Computed values

Formula & Case & Theory & Remark & Energy of the +1/-1 transition level relative to the valence-band edge of Si0.5Ge0.5 [eV] \\
\hline
H-decorated V_O near the interface of SiO2 on relaxed (unstrained) Si0.5Ge0.5(001) & in the amorphous SiO2, 0.0 Å away from interface 1 & TASK & one site in one model; the same calculation in HSE06 missed its lab check & 0.15 \\